LDA predicts that In4S5Se [C2] has a frequency of the lowest Γ-point optical mode (negative values denote imaginary frequencies) of 59.06 cm-1.